Calculated properties

Formula & Space group & Functional & Crystal density [g/cm^3] & ΔE vs. competing phases [meV/atom] & Atomisation energy per atom [eV per atom] \\
\hline
monoclinic Y$_{2}$Te$_{3}$ & C2/m & r2SCAN+rVV10 & 5.33 & 61 & 4.86 \\